Computed values

Formula  Space group  Case  Theory  Remark  Result  expt.
ordered Mg₀.₅Zn₀.₅O  Pmc2₁  (010)-oriented surface, slab thickness = 11.2 Å  DFT-PBEsol  -  surface energy 1.32 J/m²  -
CuPt-ordered InGaSb2  R3m  (11-20) surface, 6.8 Å film  DFT-PBE  -  ionization potential (IP) 4.61 eV  -
4H-SiC  -  (101̄0)-oriented surface, hydrogen-terminated film, 10.7 Å thick  HSE06@PBE  -  theoretical direct band gap 3.572 eV  bulk SiC (cubic, F-43m): smallest direct gap = 6.0 eV (300 K)
Al₃Ga₂P₂As₃  Cm  -  PET-OMat-S (machine-learned potential)  -  bulk modulus 69 GPa  -
As  Cmce  two-dimensional crystal, 3-layer stack  r²SCAN+D4  -  ionization potential (IP) 4.53 eV  -
ScYB₂O₆  R3̄  neutral V_B center, cell size N_atoms = 40  WC  -  net magnetic moment of the simulation cell (spin only) 3 Bohr magnetons; maximum atom-resolved spin moment 0.570 Bohr magnetons  -
PtCs₂Br₆  -  film, in (110) orientation,, thickness ~8 Å, F replacing the outermost Br atoms  DFT-HSE06  -  theoretical electronic band gap 2.90 eV  -
TiNiSi  F-43m  -  DFT-PBEsol  -  theoretical electronic band gap 0.76 eV  -
Ga₃SeS₂  -  two-dimensional crystal  HSE06@PBE  -  ionization potential (IP) 6.38 eV  -
Al₄Ga₂P₂SbAs₃  P1  -  MACE-MPA-0+D3(BJ) (machine-learned potential)  -  V/N 22.6 Å3/atom  -
orthorhombic MnP  Pnma  (001) surface, 11.7 Å film  DFT-PBE  -  surface energy 1.96 J/m²  -
BaCdAsF  P4/nmm  Cu substituting for Cd, 1 in 8  DFT (LDA)  -  lattice parameter a 4.286 Å; unit-cell parameter c 9.307 Å; ⟨d_NN⟩ (dopant site, 8-fold coordination) 2.782 Å; relative change in volume per atom -1.482 %  -
SrSi2  P-3m1  (11-20) surface, 9.9 Å film  DFT-PBEsol  -  surface energy 0.72 J/m²  -
epsilon-FeSi  P2₁3  (001)-oriented surface, slab thickness = 6.6 Å  optB88-vdW  doubtful: it includes the strain energy of another functional's geometry  surface energy 2.48 J/m²  -
CoMoSi  F4̄3m  Al_Si center, Al doping level: 12.5%  BLYP  -  net magnetic moment of the simulation cell (spin only) 4.698 Bohr magnetons; maximum atom-resolved spin moment 0.457 Bohr magnetons  -
SnSi₂  C2/m  As_Sn center (next to 1 Si and 3 Sn), As doping level: 8.33%  DFT-PBE  -  DOS near E_F (about ±0.4 eV) 0.164 states/eV per atom  -
MoHfSi  Pnma  (001)-oriented surface, slab thickness = 12.2 Å  DFT-PBEsol  -  DOS near E_F (about ±0.2 eV) 0.530 states/eV per atom  -
ordered Sb₂S₁.₅Te₁.₅  Cm  two-dimensional crystal, 1L nanosheet  PBE+D3(BJ)  doubtful  electron affinity χ 4.90 eV  -
Hf₂PSeSCl  -  two-dimensional crystal  DFT-PBEsol  -  mean nearest-neighbour distance 2.541 Å; thickness between the outermost atoms 3.150 Å; lattice parameter a 7.283 Å; lattice parameter b 7.314 Å; mean interatomic distance between sulfur and its 3 nearest neighbouring atoms 2.521 Å; mean interatomic distance between selenium and its 3 nearest neighbouring atoms 2.654 Å  -
ordered WSe₀.₂₅S₁.₇₅  R3m  two-dimensional crystal, 1L nanosheet  HSE06@PBE  -  theoretical electronic band gap 2.36 eV  -
Al5GaN6  P31m  (10-10) surface, 14.1 Å film  PW91  -  theoretical direct band gap 3.007 eV  -
calcite LuBO3  R-3c  Cl substituting for O, 16.7% Cl  HSE06@PBE  -  theoretical width of the largest electronic gap close to E_F 3.170 eV; theoretical energy gap between occupied and unoccupied states 1.689 eV; net magnetic moment of the simulation cell (spin only) 1 Bohr magnetons; maximum atom-resolved spin moment 0.099 Bohr magnetons  -
Pt3Hg  Pm-3m  (111) surface, 6.9 Å film  WC  -  DOS near E_F (about ±0.2 eV) 1.107 states/eV per atom  -
Sn₃HfTe₆S₂  -  two-dimensional crystal  optB88-vdW  doubtful: it includes the strain energy of another functional's geometry  E_mix (reference: HfSn₃S₈ and HfSn₃Te₈ sheets of the same type) -7.111 meV/atom  -